Relaxed structures from a DFT study of cleavage through a sheet of interstitial H in the (111) plane of Rh (Fm-3m); 15.99 H per nm² or 1 per primitive cell of the plane, neutral cell, cut between atomic planes 2.19 Å apart

They can include metastable forms, forms that only their symmetry keeps from distorting, and reference structures, such as a clean host or a free molecule. Many lattices were held, and may come from another functional. Learned potentials proposed many of the starting structures, and made any amorphous part.

A slab (1 H and 7 Rh atoms), relaxed in r2SCAN with the first atom held:
8
Lattice="2.6871 0 0 1.3436 2.3271 0 0 0 25.7" pbc="T T F"
Rh 1.344 0.776 12.832
Rh 1.35 0.773 6.29
Rh 2.692 1.549 8.436
Rh 1.347 2.326 10.618
Rh 2.687 1.553 15.035
Rh 2.686 0.001 17.193
H 2.675 1.56 18.648
Rh 1.335 0.782 19.61

A slab (1 H and 7 Rh atoms), relaxed in r2SCAN with the first atom held:
8
Lattice="2.6871 0 0 1.3436 2.3271 0 0 0 25.7" pbc="T T F"
Rh 1.343 0.778 12.832
Rh 1.343 0.778 6.3
Rh 2.687 1.554 8.439
Rh 2.687 0.002 10.624
Rh 2.687 1.554 15.032
Rh 2.686 0.002 17.215
Rh 1.343 0.778 19.434
H 2.687 1.554 20.404

A periodic cell of the crystal with a sheet of the guest (1 H and 7 Rh atoms), relaxed in r2SCAN:
8
Lattice="2.6871 0 0 1.3436 2.3271 0 -1.3436 0.7757 15.8644" pbc="T T T"
H 1.309 2.332 0.357
Rh 1.309 0.78 1.329
Rh 2.652 1.556 3.548
Rh 1.309 2.332 5.728
Rh 1.309 0.78 7.926
Rh -0.035 1.556 10.127
Rh 1.309 2.332 12.322
Rh 1.309 0.78 14.491

A periodic cell of the crystal with a sheet of the guest (1 H and 7 Rh atoms), relaxed in r2SCAN:
8
Lattice="2.6871 0 0 1.3436 2.3271 0 -1.3436 0.7757 15.6186" pbc="T T T"
H 2.687 1.533 0.075
Rh 1.346 0.741 1.302
Rh 2.686 1.517 3.513
Rh 1.346 2.293 5.7
Rh 1.348 0.741 7.897
Rh 0.003 1.517 10.094
Rh 1.35 2.294 12.28
Rh 1.349 0.741 14.494
